Computed values

Compound & Symmetry & System & Method & Remark & PAW-sphere p spin population of the atom [electrons] \\
\hline
AlN & - & silicon–oxygen defect pair (Si$_{Al}$–O$_{N}$), charge -1, spin 1/2, about Cs symmetry, nucleus: N with 4 Al at 1.88 to 1.90 Å, 3.62 Å from the atom with the most spin, mean of 2 alike & hybrid DFT (HSE06) & - & 0.015 \\
hexagonal BN & - & oxygen–magnesium defect pair (O$_{N}$–Mg$_{B}$), at the measured lattice, charge -1, spin 1/2, about Cs symmetry, nucleus: O with 2 B at 1.40 to 1.41 Å and 1 Mg at 2.01 Å, part of the defect, 3.48 Å from the atom with the most spin & hybrid DFT (HSE06) & - & 0.018 \\
α-Al2O3 & R-3c & C on Al's site next to Ge on Al's site, charge -1, spin 1/2, about C3 symmetry, nucleus: O with 3 Al at 1.84 to 1.93 Å and 1 Ge at 1.89 Å, 1.89 Å from the atom with the most spin, mean of 3 alike & hybrid DFT (HSE06) & this charge is never the stable one & 0.079 \\
alpha-quartz SiO2 & P3221 & Ga on Si's site next to interstitial Li, charge +1, spin 1/2, about C1 symmetry, nucleus: O with 2 Si at 1.59 to 1.64 Å, 2.52 Å from the atom with the most spin & hybrid DFT (HSE06) & HSE06, which gave the structure, may spread the hole too far & 0.067 \\